DFT results

With EAM (force field), we obtain for the tetragonal Ni$_{2}$PdTi$_{2}$(100) surface in P4/mbm (13.5 Å film) a surface energy of 1.5 J/m2.

Calculations on rhombohedral W$_{3}$Nb$_{4}$ in R$\bar{3}$m with DFT (LDA) yield a D(E) averaged from about 0.4 eV below to about 0.4 eV above E$_{F}$ of 0.854 states/eV per atom.

With DFT-PBEsol, we obtain for the trigonal SnCuPdCo(11$\bar{2}$0) surface in P3m1 (7.8 Å film) an electron work function of 4.5 eV.

With r2SCAN+D3(BJ), we obtain for InGeTe3 in P-31m a K$_{0}$ of 26 GPa.

Calculations on Rb substituting for Sr (6-fold site) in Sr3SiO5 in P4/ncc (1 in 12) with DD-RSH-CAM (remark: doubtful) yield a net spin magnetization integrated over the cell of 1 μB.

Calculations on orthorhombic CoNbGe in Pnma with DFT-HSE06 (remark: doubtful: it includes the strain energy of another functional's geometry) yield an enthalpy of formation of -0.3 eV atom⁻¹.

Calculations on Ta substituting for Cd in zinc-blende CdTe in F-43m (1 in 16) with DFT-r2SCAN yield a unit-cell parameter a of 6.565 Å, a ⟨d⟩ from the doped site to its 4 NNs of 2.742 Å and a per-atom volume change ΔV/V$_{0}$ of 0.340 %.

With DFT-r2SCAN, we obtain for monoclinic Ge$_{3}$Bi$_{2}$S$_{6}$ in Cm a D(E) averaged from about 0.4 eV below to about 0.4 eV above E$_{F}$ of 0.170 states/eV per atom.

Calculations on tetragonal AlInBaTe$_{4}$ in P4/nbm with WC (remark: doubtful: it includes the strain energy of another functional's geometry) yield an enthalpy of formation of -0.8 eV atom⁻¹.

With DFT (LDA), we obtain for the rhombohedral Al$_{2}$Ga$_{2}$Co$_{3}$(0001) surface in R$\bar{3}$m (12.8 Å film) a D(E) averaged from about 0.2 eV below to about 0.2 eV above E$_{F}$ of 0.730 states/eV per atom.

Calculations on Cd substituting for Al (next to 6 Al, 4 Pt and 4 Rh) in RhPtNiAl3 in P4mm (1 in 12) with DFT-r2SCAN yield a unit-cell parameter a of 2.935 Å, a ⟨d⟩ from the doped site to its 14 NNs of 2.864 Å and a per-atom volume change ΔV/V$_{0}$ of 2.125 %.

Calculations on a V$_{\mathrm{Sc}}^{0}$ center (next to 3 As, 2 S and 1 Se) in monoclinic Sc$_{6}$As$_{3}$SeS$_{2}$ in C2/m (36-atom cell) with DFT-HSE06 yield a D(E) averaged from about 0.4 eV below to about 0.4 eV above E$_{F}$ of 0.260 states/eV per atom.

Calculations on monoclinic CdZn$_{3}$Hg$_{2}$Mg$_{2}$S$_{8}$ in Pm with DFT-r2SCAN yield a directionally averaged hole effective mass (harmonic mean) of 0.528 m_e and a MgHgZn$_{2}$S$_{4}$–MgHgCd$_{2}$S$_{4}$ mixing energy (R3m endmembers as reference) of 2.766 meV/atom.

With SevenNet-l3i5 (machine-learned potential), we obtain for monoclinic Bi$_{3}$Ga$_{2}$AlCd$_{3}$Te$_{3}$ in Cm an enthalpy of formation of -0.2 eV atom⁻¹.

With sX-LDA, we obtain for the monoclinic AuRbSeS$_{2}$(010) surface in C2/c (12.4 Å film) a calculated direct band gap of 2.293 eV.

With vdW-DF-C09, we obtain for an Ag$_{\mathrm{Au}}$ center (4-fold site) in orthorhombic Al$_{4}$Au$_{3}$IrLa$_{2}$ in C222 (1 in 9) a D(E) averaged from about 0.4 eV below to about 0.4 eV above E$_{F}$ of 0.585 states/eV per atom.